Simulation summary

[ωB97X-D3(BJ)] product complex of the gas-phase ligand exchange BHCl2 + BH3 → BH2Cl + BH2Cl, singlet state: B-Cl distance (bond that the reaction forms) = 1.77 Å, B-Cl Mayer bond order (bond that the reaction forms) = 1.26
[ωB97M-V/SMD//B3LYP-D4] Zr–O bond cleavage in Zr(OH)₃-OZr(OH)₃ (a cluster model of ZrO₂) by HF₂⁻ in aqueous solution, 6 additional explicit water molecules, 1 M etchant, pathway in which the metal first binds the incoming group (remark: this method missed its lab check; the metal has fewer neighbors than in many solids, so may react far more easily than its film; the metal may hold too few waters; ωB97M-V's barriers on metals are below measured ones; forms with a further bridge, which can be much lower, were left out): gas-phase electronic part of the Gibbs energy barrier at 25 °C = 30.6 kJ/mol, continuum solvation part of the Gibbs energy barrier at 25 °C = 27.6 kJ/mol, zero-point part of the Gibbs energy barrier at 25 °C = -1.1 kJ/mol, thermal enthalpy part of the Gibbs energy barrier at 25 °C = -3.0 kJ/mol, entropic (-TΔS) part of the Gibbs energy barrier at 25 °C = 6.2 kJ/mol
[DFT (r2SCAN)] baddeleyite (ZrO₂), diffusion of interstitial Fe, path: the lowest for long-range travel within one plane, charge 0 (remark: not checked against measurements): migration barrier = 2.21 eV, migration volume (positive if pressure raises the barrier) = 6.7 Å³
[DFT (PBEsol)] β-phase Si₃N₄ (0001) surface with areal densities of 6.0 NH₂/nm² and 6.0 NH/nm², band of the symmetric N-H stretch of NH2 bonded to Si (one mode per cell) at the reacting site after the step N-H* + HfBr4 → N-HfBr3* + HBr, 1.5 nm² per periodic cell (remark: such values missed their lab check in r2SCAN+rVV10; the product may have lower forms): harmonic wavenumber = 3410 cm-1
[r2SCAN on HSE06 geometries] diamond cubic Si (Fd3̄m), Pt–Se defect pair (Pt_{Si}–Se_{Si}), charge 0, spin 1, about C3v symmetry, nucleus: Si with 3 Si at 2.34 to 2.36 Å and 1 Se at 2.42 Å, 3.92 Å from the atom with the most spin, mean of 3 alike (remark: the ground state is unsure; sensitive to the k-mesh): net spin on the atom (in its Voronoi cell) = 0.018 electrons
[binary-encounter-Bethe (BEB) theory on G0W0 levels//ωB97X-D3(BJ)] gaseous ZrMeCl, name: chloro(methyl)zirconium (remark: not checked against measurements; a ground state's spin is unsure): peak total electron-impact ionization cross section = 13.2 Å², electron energy at the peak of the ionization cross section = 62 eV
[r2SCAN + T-matrix and Boltzmann transport] rutile GeO₂, H in an interstitial position (Hᵢ), 1E20 defects/cc, defect charge +1, free-carrier scattering off (remark: this method missed its lab check on dopants that give free carriers; the defect's scattering is probably a little low): mean phonon-defect scattering rate from the force-constant change alone (1.5 THz) = 0.12 ns⁻¹, mean phonon-defect scattering rate from the force-constant change alone (2 THz) = 0.35 ns⁻¹, mean phonon-defect scattering rate from the force-constant change alone (3 THz) = 1.9 ns⁻¹, mean phonon-defect scattering rate from the force-constant change alone (4 THz) = 8.6 ns⁻¹, mean phonon-defect scattering rate from the force-constant change alone (6 THz) = 29 ns⁻¹, mean phonon-defect scattering rate from the force-constant change alone (8 THz) = 31 ns⁻¹
[DFT (r2SCAN)] amorphous In-Ga-Zn oxide (In:Ga:Zn = 2:3:1), O atom (bonded to 1 In and 2 Ga; 3.58 Å from the defect) at interstitial H (charge +1; as a hydroxyl; nearest metals Ga at 2.4 Å, Ga at 2.7 Å, Ga at 2.7 Å, Ga at 3.4 Å and In at 3.5 Å) (remark: such values missed their lab check; a learned potential made the glass): quadrupole coupling C_Q of ¹⁷O = 5.09 MHz, field-gradient asymmetry η = 0.54